barium iron titanium oxide BaFe2TiO6 (#123), at the lattice parameters of BaFe2ZrO6; DFT (PBEsol) (remark: doubtful); mean distance to the nearest neighbour: 2.006 Å; mean distance from the Ti site to its 12 nearest neighbours: 2.517 Å